First-principles data

C1 Ge1 Mn1 Sc2 (P4/mmm) | r²SCAN | Sc 3d PDOS at EF (states/eV/Sc atom): 0.23 | Mn 3d PDOS at EF (states/eV/Mn atom): 0.13 | Ge 4s PDOS at EF (states/eV/Ge atom): 0.008 | Ge 4p PDOS at EF (states/eV/Ge atom): 0.087 | C 2p PDOS at EF (states/eV/C atom): 0.029
YFePdGe2 (I-4m2) | r²SCAN | Y 4d PDOS at EF (states/eV/Y atom): 0.53 | Fe 3d PDOS at EF (states/eV/Fe atom): 0.89 | Pd 4d PDOS at EF (states/eV/Pd atom): 0.13 | Ge 4s PDOS at EF (states/eV/Ge atom): 0.008 | Ge 4p PDOS at EF (states/eV/Ge atom): 0.13
Ga3 Tb5 (I4/mcm) | r²SCAN | Tb 5d PDOS at EF (states/eV/Tb atom): 0.88 | Ga 4s PDOS at EF (states/eV/Ga atom): 0.023 | Ga 4p PDOS at EF (states/eV/Ga atom): 0.33
Cu2 Sn2 Th1 (P4/nmm) | r²SCAN | Th 6d PDOS at EF (states/eV/Th atom): 0.27 | Th 5f PDOS at EF (states/eV/Th atom): 0.27 | Cu 3d PDOS at EF (states/eV/Cu atom): 0.048 | Sn 5s PDOS at EF (states/eV/Sn atom): 0.030 | Sn 5p PDOS at EF (states/eV/Sn atom): 0.16
Ca3 Ga4 Pd2 (C2/m) | r²SCAN | Ca 3d PDOS at EF (states/eV/Ca atom): 0.34 | Pd 4d PDOS at EF (states/eV/Pd atom): 0.21 | Ga 4s PDOS at EF (states/eV/Ga atom): 0.045 | Ga 4p PDOS at EF (states/eV/Ga atom): 0.57
L12 ScGa3 | r²SCAN | Sc 3d PDOS at EF (states/eV/Sc atom): 0.55 | Ga 4s PDOS at EF (states/eV/Ga atom): 0.13 | Ga 4p PDOS at EF (states/eV/Ga atom): 0.24
C3 S3 Ti2 V4 (C2/c) | r²SCAN | Ti 3d PDOS at EF (states/eV/Ti atom): 0.39 | V 3d PDOS at EF (states/eV/V atom): 0.90 | C 2p PDOS at EF (states/eV/C atom): 0.065 | S 3p PDOS at EF (states/eV/S atom): 0.10
Hf1 Pa8 S17 (C2/m) | r²SCAN | Pa 6d PDOS at EF (states/eV/Pa atom): 0.15 | Pa 5f PDOS at EF (states/eV/Pa atom): 1.50 | Hf 5d PDOS at EF (states/eV/Hf atom): 0.24 | S 3p PDOS at EF (states/eV/S atom): 0.031